* uncovered TiN(100) compared with amorphous SiO2 having an OH density of 4.1 nm⁻², initial uptake of tricarbonyl(trimethylenemethane)ruthenium after the inhibitor (dimethylamino)trimethylsilane (100 Pa; a layer with a one-molecule gap in each cell wherever it stays), p_precursor = 10 Pa: transition-state theory on rev-vdW-DF2//r2SCAN+rVV10 (no better than guessing on published processes) (remark: this method missed its lab check on sticking probabilities; first steps on ideal surfaces, not a film's selectivity; one patch of a glass that a learned potential made; the limits are for a further step that takes 1 s or no time; the reference surface relaxed to a lower form; the slab has a lower form; this approach missed its lab check on selectivity; uptake on SiO2 is rough) lower limit of log10 of the uptake rate on TiN(100) over that on SiO2 at 150 °C 14.0, lower limit of log10 of the uptake rate on TiN(100) over that on SiO2 at 250 °C 8.5, upper estimate of the log10 relative uptake rate, TiN (100) versus SiO2, at 150 °C 18.8, upper estimate of the log10 relative uptake rate, TiN (100) versus SiO2, at 250 °C 16.9